| Crystal | Space group | Method | Result |
|---|---|---|---|
| Dion–Jacobson RbSr2Nb3O10 | - | r2SCAN shifted to the HSE06 gap | n⊥c (λ = 589 nm) 2.06; refractive index nc at 589 nm 2.10 |
| Sr5Al4 | C2/m | r2SCAN | incompressibility 26 GPa |
| Cu2MnGeTe2S2 | Fmm2, #42 | r2SCAN | E_hull 84 meV atom⁻¹; E_coh per atom 3.54 eV atom⁻¹; density ρ 5.18 g/cm³; spin-orbit-corrected formation energy per atom -0.363 eV atom⁻¹ |
| Ni6Cu3Al | P2_1/m, #11 | r2SCAN | g(EF) 0.79 per eV per atom |
| CmSi3N5 | P2_12_12_1, #19 | HSE06 | calculated bandgap 4.8 eV |
| barium calcium tungstate (Ba2CaWO6) | C2/m, #12 | r2SCAN | band gap pressure coefficient 13.2 meV/GPa; calculated hydrostatic deformation potential of the gap (dE_g/dlnV) -1.63 eV; calculated change in the smallest direct energy gap per unit volumetric strain -1.74 eV; bulk modulus (K) 124 GPa |
| Hf2Nb2Al3 | P6/mmm | r2SCAN | electric field gradient (EFG) Vzz at hafnium nuclei 8.76 ×10²¹ V/m²; asymmetry parameter of the electric field gradient at Hf 0.00; magnitude of CQ(Hf) 714 MHz; highest nuclear quadrupole resonance frequency of hafnium 153 MHz; electric field gradient (EFG) Vzz at niobium nuclei 7.91 ×10²¹ V/m²; asymmetry parameter of the electric field gradient at Nb 0.00 |
| Sr3NiC4 | C2/m, #12 | r2SCAN | calculated bandgap 0.0 eV |